Compound; Symmetry; System; Theory; Remark; Calculated smallest direct gap [eV]
rhombohedral thallium hexafluoroarsenate (TlAsF₆); R3̄, no. 148; +1.5% biaxial strain in the (11-20) plane; HSE06 hybrid DFT; -; 6.390
tetragonal Ag₄Br₅Na; I4/mmm, no. 139; +1.6% biaxial strain in the (001) plane, other dimensions held; SCAN; -; 2.573
monoclinic SSeSn; P2₁/m, no. 11; -; GW (G0W0 from r2SCAN); -; 1.869
orthorhombic tellurium trioxide (TeO₃); Pnnm, no. 58; -; rVV10; -; 0.665
monoclinic mercury(II) molybdate (HgMoO₄); C2/c, no. 15; +1.6% uniaxial strain along [100]; LAK; -; 2.824
orthorhombic AsFeSb; Pmn2₁, no. 31; -; HSE06 hybrid DFT; -; 1.512
monoclinic I₂O₂Sr₂Zn; C2/m, no. 12; -; r2SCAN+D3(BJ)-ATM; -; 4.133
monoclinic HfS₅SeSn₂; Cm, no. 8; -3% uniaxial strain along [001]; r2SCAN meta-GGA; -; 1.199
tetragonal lithium zinc phosphate (LiZnPO₄); I4̄, no. 82; -; DD-r2SCANH; -; 9.611
tetragonal Ga₂N₄SiZn; I4̄2m, no. 121; on the lattice of ZnIn2SiN4; evGW0@PBEsol; -; 2.754
monoclinic Br₂H₄MgO₂; C2/m, no. 12; -; HSE06 hybrid DFT; -; 5.952
monoclinic Ag₂CdSe₃SiTe; Cm, no. 8; -; DFT-LDA; doubtful: the gap is so narrow that the bands may be crossed or inverted; 0.121